DFT results

compound & space group & system & method & result \\
\hline
RbAgHfTe3 & P21/m & - & r2SCAN+rVV10 & K$_{0}$ 28 GPa \\
Ga$_{2}$Se$_{5}$ & C2/m, #12 & (2 0 $\bar{1}$) facet & r2SCAN+rVV10 & surface energy per unit area 0.15 J/m^2 \\
Sr$_{4}$Bi$_{2}$O & I4mm, #107 & Na-on-Sr substitution & the study of a defect (r2SCAN+rVV10, against HSE06's band edges) & defect formation energy at mid-gap under the most favorable growth conditions -0.13 eV \\
Li2ZnSnO4 & I-4m2 & - & r2SCAN & volume per atom 9.8 Å³ per atom \\